{"compound": "TaVPt6", "space_group": "#65", "system": "biaxially strained by +2.4% in the (001) plane, cell otherwise fixed", "method": "HSE12s", "magnetic moment [μB/atom]": 0.24}